Calculated properties

Q: What does a mean-field microkinetic model on rev-vdW-DF2 (worse than guessing on published processes) give for the Ir(C2H4)2Cp/CH$_3$CH$_2$OH thermal ALD process for Ir on Ir(111) (doses: 10 Pa for 2 s then 100 Pa for 10 s, with 5 s purges) (remark: this model missed its lab check; the model has no sink for the precursor's carbon, so any that stays limits growth; no growth of Ir, with solid C favoured; that may be false, as this functional puts deposition too far uphill)?
A: The net Ir growth per cycle (100 °C) is 0.00 atoms/nm², the net Ir growth per cycle (200 °C) is 0.00 atoms/nm², the net Ir growth per cycle (300 °C) is 0.00 atoms/nm² and the net Ir growth per cycle (400 °C) is 0.00 atoms/nm².